Simulation summary

## non-crystalline In–Ga–Zn oxide with [In]:[Ga]:[Zn] = 1:4:1, O atom (bonded to 1 In and 2 Ga; 3.91 Å from the defect) at an O vacancy (charge +2; the missing O was bonded to 2 Ga and 1 Zn; nearest metals Ga at 2.1 Å, Ga at 2.4 Å, Ga at 2.8 Å, Ga at 3.0 Å and Zn at 3.2 Å)
LAK on r2SCAN geometries results
remark: such values missed their lab check; a learned potential made the glass
electric quadrupole coupling constant C_Q of the O-17 nucleus: 4.30 MHz

## amorphous In-Ga-Zn oxide (In:Ga:Zn = 1:1:2), O atom (bonded to 1 Ga and 3 Zn; 3.73 Å from the defect) at an O vacancy with one H 4.8 Å away (charge -1; as H on metal; the missing O was bonded to 1 In and 2 Zn; the metals nearest to the vacant site are In at 1.4 Å, Zn at 2.0 Å, Zn at 2.5 Å, Zn at 3.1 Å and Zn at 3.3 Å)
DFT-r2SCAN results
remark: such values missed their lab check; a learned potential made the glass; metals trap two of the electrons, and in HSE06 such forms are almost never as stable as charge +1
electric quadrupole coupling constant C_Q of the O-17 nucleus: -2.29 MHz
EFG asymmetry parameter η: 0.81

## non-crystalline In–Ga–Zn oxide with [In]:[Ga]:[Zn] = 2:1:3, O atom (bonded to 4 In at 2.14 to 2.48 Å), quenched, defect-free, sample ID 5
r2SCAN with semicore states results
remark: such values missed their lab check; a learned potential made the glass
electric quadrupole coupling constant C_Q of the O-17 nucleus: -3.41 MHz

## non-crystalline In–Ga–Zn oxide with [In]:[Ga]:[Zn] = 3:1:1, O atom (bonded to 3 In at 2.03 to 2.13 Å), quenched, defect-free, sample ID 7
LAK on r2SCAN geometries results
remark: such values missed their lab check; a learned potential made the glass
electric quadrupole coupling constant C_Q of the O-17 nucleus: 4.29 MHz

## amorphous In-Ga oxide (In:Ga = 2:1), O atom (bonded to 3 In and 1 Ga at 1.91 to 2.63 Å), defect-free, quenched sample 8
r2SCAN with semicore states results
remark: such values missed their lab check; a learned potential made the glass
electric quadrupole coupling constant C_Q of the O-17 nucleus: 3.58 MHz

## non-crystalline In–Ga–Zn oxide with [In]:[Ga]:[Zn] = 4:1:1, O atom (bonded to 4 In; 2.99 Å from the defect) at interstitial H (charge -1; as H on metal; nearest metals In at 1.8 Å, In at 2.1 Å, Zn at 3.0 Å, In at 3.1 Å and In at 3.4 Å)
LAK on r2SCAN geometries results
remark: such values missed their lab check; a learned potential made the glass; usually not the lowest form at this charge
electric quadrupole coupling constant C_Q of the O-17 nucleus: 2.38 MHz

## a-Ga-Zn-O (cation ratio Ga:Zn = 1:5), O atom (bonded to 4 Zn at 1.88 to 2.07 Å), quenched, defect-free, sample ID 7
r2SCAN with semicore states results
remark: such values missed their lab check; a learned potential made the glass
electric quadrupole coupling constant C_Q of the O-17 nucleus: 2.89 MHz

## non-crystalline In–Ga–Zn oxide with [In]:[Ga]:[Zn] = 10:1:1, O atom (bonded to 3 In; 3.03 Å from the defect) at an O vacancy with one H 3.6 Å away (charge -1; as H on metal; the missing O was bonded to 3 In and 1 Zn; the metals nearest to the vacant site are In at 1.7 Å, In at 2.0 Å, In at 2.3 Å, In at 3.5 Å and In at 3.9 Å)
DFT-r2SCAN results
remark: such values missed their lab check; a learned potential made the glass; it may ionize in a larger cell; metals trap two of the electrons, and in HSE06 such forms are almost never as stable as charge +1
electric quadrupole coupling constant C_Q of the O-17 nucleus: 2.80 MHz
EFG asymmetry parameter η: 0.35

## a-In-Ga-O (cation ratio In:Ga = 1:5), O atom (bonded to 3 Ga; 3.41 Å from the defect) at an O vacancy (charge 0; the missing O was bonded to 3 Ga; nearest metals Ga at 1.4 Å, Ga at 1.7 Å, Ga at 2.8 Å, Ga at 3.1 Å and Ga at 3.3 Å)
DFT-r2SCAN results
remark: such values missed their lab check; a learned potential made the glass; includes a lasting rearrangement of the glass
electric quadrupole coupling constant C_Q of the O-17 nucleus: 3.37 MHz
EFG asymmetry parameter η: 0.59

## amorphous In-Ga-Zn oxide (In:Ga:Zn = 1:1:4), O atom (bonded to 1 Ga and 3 Zn; to 2 Ga and 2 Zn without the defect; 2.33 Å from the defect) at an O vacancy (charge +2; the missing O was bonded to 4 Zn; nearest metals Zn at 1.9 Å, Zn at 2.0 Å, Zn at 2.2 Å, Zn at 2.5 Å and Zn at 3.4 Å)
DFT-r2SCAN results
remark: such values missed their lab check; a learned potential made the glass; includes a lasting rearrangement of the glass
electric quadrupole coupling constant C_Q of the O-17 nucleus: -3.94 MHz
EFG asymmetry parameter η: 0.60

## amorphous In-Ga oxide (In:Ga = 1:1), O atom (bonded to 3 In; 3.13 Å from the defect) at interstitial H (charge +1; as a hydroxyl; nearest metals Ga at 2.3 Å, Ga at 2.4 Å, Ga at 2.7 Å, Ga at 2.8 Å and In at 2.9 Å)
HSE06 on r2SCAN geometries results
remark: such values missed their lab check; a learned potential made the glass
electric quadrupole coupling constant C_Q of the O-17 nucleus: 6.31 MHz

## amorphous In-Zn oxide (In:Zn = 5:1), O atom (bonded to 1 In and 3 Zn; 3.18 Å from the defect) at interstitial H (charge -1; as a hydroxyl; nearest metals Zn at 2.4 Å, Zn at 2.4 Å, Zn at 2.5 Å, In at 2.5 Å and In at 3.1 Å)
DFT-r2SCAN results
remark: such values missed their lab check; a learned potential made the glass; metals trap two of the electrons, and in HSE06 such forms are almost never as stable as charge +1; includes a lasting rearrangement of the glass
electric quadrupole coupling constant C_Q of the O-17 nucleus: -1.66 MHz
EFG asymmetry parameter η: 0.48

## a-In-Zn-O (cation ratio In:Zn = 2:1), O atom (bonded to 2 In and 1 Zn; 3.74 Å from the defect) at an O vacancy (charge +2; the missing O was bonded to 1 In and 3 Zn; nearest metals Zn at 1.8 Å, Zn at 2.0 Å, In at 2.7 Å, Zn at 2.7 Å and In at 3.3 Å)
DFT-r2SCAN results
remark: such values missed their lab check; a learned potential made the glass; the sign means little, as η is near 1
electric quadrupole coupling constant C_Q of the O-17 nucleus: -4.52 MHz
EFG asymmetry parameter η: 0.99

## a-Ga-Zn-O (cation ratio Ga:Zn = 2:1), O atom (bonded to 2 Ga and 1 Zn at 1.82 to 2.00 Å), quenched, defect-free, sample ID 6
r2SCAN with semicore states results
remark: such values missed their lab check; a learned potential made the glass
electric quadrupole coupling constant C_Q of the O-17 nucleus: 5.37 MHz

## am-Ga2O3, O atom (bonded to 3 Ga at 1.83 to 2.02 Å), quenched, defect-free, sample ID 5
r2SCAN with semicore states results
remark: such values missed their lab check; a learned potential made the glass
electric quadrupole coupling constant C_Q of the O-17 nucleus: 5.25 MHz

## a-Ga-Zn-O (cation ratio Ga:Zn = 5:1), O atom (neighbours Ga at 1.86 Å (which has 3 O), Ga at 1.91 Å (5 O), Ga at 1.96 Å (5 O); 2.92 Å from the defect) at interstitial H (charge -1; as H on metal; nearest metals Ga at 1.5 Å, Ga at 2.5 Å, Ga at 2.8 Å, Ga at 2.9 Å and Ga at 2.9 Å)
DFT-r2SCAN results
remark: such values missed their lab check; a learned potential made the glass; usually not the lowest form at this charge; includes a lasting rearrangement of the glass; the sign means little, as η is near 1
electric quadrupole coupling constant C_Q of the O-17 nucleus: -4.11 MHz
EFG asymmetry parameter η: 0.98

## non-crystalline In–Ga–Zn oxide with [In]:[Ga]:[Zn] = 3:2:1, O atom (bonded to 2 Ga and 1 Zn; 3.59 Å from the defect) at an O vacancy (charge 0; the missing O was bonded to 2 In, 1 Ga and 1 Zn; nearest metals In at 1.7 Å, Ga at 1.8 Å, Zn at 2.2 Å, In at 2.4 Å and In at 3.4 Å)
DFT-r2SCAN results
remark: such values missed their lab check; a learned potential made the glass
electric quadrupole coupling constant C_Q of the O-17 nucleus: 5.51 MHz
EFG asymmetry parameter η: 0.12

## non-crystalline In–Ga–Zn oxide with [In]:[Ga]:[Zn] = 1:3:6, O atom (neighbours Ga at 1.86 Å (which has 5 O), Zn at 1.87 Å (4 O), Zn at 1.91 Å (4 O); 2.98 Å from the defect) at an O vacancy (charge +2; the missing O was bonded to 1 Ga and 3 Zn; nearest metals Zn at 1.7 Å, Ga at 2.3 Å, Ga at 2.6 Å, Zn at 2.8 Å and Zn at 2.8 Å)
LAK on r2SCAN geometries results
remark: such values missed their lab check; a learned potential made the glass; includes a lasting rearrangement of the glass
electric quadrupole coupling constant C_Q of the O-17 nucleus: 5.04 MHz
EFG asymmetry parameter η: 0.49

## amorphous In-Zn oxide (In:Zn = 1:2), O atom (bonded to 2 In and 2 Zn; 3.96 Å from the defect) at an O vacancy (charge 0; the missing O was bonded to 2 In and 1 Zn; nearest metals Zn at 1.6 Å, In at 1.7 Å, In at 1.8 Å, In at 3.3 Å and Zn at 3.6 Å)
HSE06 on r2SCAN geometries results
remark: such values missed their lab check; a learned potential made the glass
electric quadrupole coupling constant C_Q of the O-17 nucleus: 3.52 MHz

## non-crystalline In–Ga–Zn oxide with [In]:[Ga]:[Zn] = 2:3:1, O atom (bonded to 2 In and 1 Ga; 3.17 Å from the defect) at an O vacancy (charge +2; the missing O was bonded to 1 In and 2 Ga; nearest metals Ga at 2.2 Å, In at 2.2 Å, Ga at 2.8 Å, Zn at 3.0 Å and In at 3.1 Å)
DFT-r2SCAN results
remark: such values missed their lab check; a learned potential made the glass
electric quadrupole coupling constant C_Q of the O-17 nucleus: 5.26 MHz
EFG asymmetry parameter η: 0.21

## a-Ga-Zn-O (cation ratio Ga:Zn = 1:1), O atom (bonded to 1 Ga and 2 Zn; 2.41 Å from the defect) at an O vacancy with one H 2.4 Å away (charge -1; as H on metal; the missing O was bonded to 1 Ga and 2 Zn; the metals nearest to the vacant site are Ga at 1.4 Å, Zn at 1.6 Å, Zn at 1.7 Å, Ga at 3.3 Å and Ga at 3.4 Å)
HSE06 on r2SCAN geometries results
remark: such values missed their lab check; a learned potential made the glass; metals trap two of the electrons
electric quadrupole coupling constant C_Q of the O-17 nucleus: 4.53 MHz

## a-In-Ga-O (cation ratio In:Ga = 1:2), O atom (bonded to 1 In and 2 Ga; 3.79 Å from the defect) at interstitial H (charge -1; as a hydroxyl; nearest metals Ga at 2.5 Å, Ga at 2.6 Å, In at 2.9 Å, In at 3.1 Å and Ga at 3.3 Å)
HSE06 on r2SCAN geometries results
remark: such values missed their lab check; a learned potential made the glass; it may ionize in a larger cell; metals trap two of the electrons, and in HSE06 such forms are almost never as stable as charge +1
electric quadrupole coupling constant C_Q of the O-17 nucleus: 4.34 MHz

## a-In-Ga-O (cation ratio In:Ga = 3:1), O atom (bonded to 2 In and 2 Ga at 1.83 to 2.37 Å), quenched, defect-free, sample ID 5
r2SCAN with semicore states results
remark: such values missed their lab check; a learned potential made the glass; the sign means little, as η is near 1
electric quadrupole coupling constant C_Q of the O-17 nucleus: -2.92 MHz

## amorphous In-Zn oxide (In:Zn = 1:1), O atom (bonded to 2 In and 2 Zn at 1.97 to 2.31 Å), defect-free, quenched sample 5
r2SCAN with semicore states results
remark: such values missed their lab check; a learned potential made the glass; the sign means little, as η is near 1
electric quadrupole coupling constant C_Q of the O-17 nucleus: 2.51 MHz

## non-crystalline In–Ga–Zn oxide with [In]:[Ga]:[Zn] = 1:3:2, O atom (bonded to 3 In and 1 Zn at 1.98 to 2.21 Å), quenched, defect-free, sample ID 6
LAK on r2SCAN geometries results
remark: such values missed their lab check; a learned potential made the glass; the sign means little, as η is near 1
electric quadrupole coupling constant C_Q of the O-17 nucleus: 2.13 MHz

## a-Ga-Zn-O (cation ratio Ga:Zn = 1:2), O atom (bonded to 2 Ga and 2 Zn; 3.70 Å from the defect) at an O vacancy (charge +2; the missing O was bonded to 1 Ga and 3 Zn; nearest metals Ga at 1.8 Å, Zn at 2.2 Å, Zn at 2.3 Å, Zn at 2.3 Å and Zn at 3.1 Å)
LAK on r2SCAN geometries results
remark: such values missed their lab check; a learned potential made the glass
electric quadrupole coupling constant C_Q of the O-17 nucleus: 1.31 MHz